DFT results

r2SCAN+rVV10 gives In2GaSe4 [No. 121] a formation energy of -0.58 eV per atom.

r2SCAN+rVV10 predicts that C14H26CdN2O14S2 [No. 2] has a formation energy of -0.61 eV per atom.

r2SCAN meta-GGA gives UPdGa [No. 189] a formation energy of -0.55 eV per atom.

r2SCAN+U predicts that NaAg2PuCl6 [No. 148] has a net magnetization of 0.22 T.

r2SCAN meta-GGA predicts that La2RhPd3Al4 [No. 115] has a NN Pd–Al separation of 2.50 Å, a NN Rh–Al separation of 2.50 Å and a NN La–Pd separation of 3.32 Å.

r2SCAN meta-GGA predicts that VRu2Rh5 [No. 42] has an absorption cross section per unit volume of a small sphere in water from 400 to 700 nm of 6.3 μm²/μm³ and an absorption cross section per unit volume of a small sphere in water from 700 to 1350 nm of 2.1 μm²/μm³.

r2SCAN+rVV10 predicts that AgGa2AsSe2 [I-4m2] has a bandgap pressure coefficient α_P of 53.0 meV/GPa, a theoretical band gap volume deformation potential of -3.43 eV, a theoretical volume deformation potential of the minimum direct band gap of -3.43 eV and an inverse volume compressibility of 64.6 GPa.

r2SCAN+U gives CuHF3 [No. 14] a largest spin magnetic moment in an atom-centered sphere of 0.80 Bohr magnetons and an energy of the most stable non-altermagnetic spin configuration with respect to the most stable altermagnetic one of -0.5 meV per magnetic atom.

r2SCAN meta-GGA predicts that defect-spinel aluminium sulfide has an effective hole mass parallel to the ab plane of 0.80 mₑ.

HSE06 hybrid DFT predicts that KLiCa2Cl6 [R3] has a theoretical minimum direct band gap of 7.02 eV and a theoretical band gap with SOC of 7.00 eV.

r2SCAN meta-GGA predicts that BaAg6Sn2 [No. 123] has a reflectivity at 450 nm of 56 %, a reflectivity at 550 nm of 61 %, a reflectivity at 633 nm of 58 % and a reflectivity at 650 nm of 57 %.

HSE06 hybrid DFT predicts that CsNpBS4 [No. 11] has a theoretical minimum direct band gap of 1.63 eV.